DFT results

Formula  Symmetry  Case  Theory  Result
NaCa6Ni3O12  C2  -  r²SCANh  calculated band gap E_g 1.8 eV
AgMg2Ga2NOF12  Cm  -  QSGW  minimum direct band gap (QSGW) 8.07 eV
KTcAs  P4/nmm  (001) face  r²SCAN+rVV10  work function Φ 2.0 eV
Y2Pt3Si  P2_1/c  -  r²SCAN  volume 19 Å³ per atom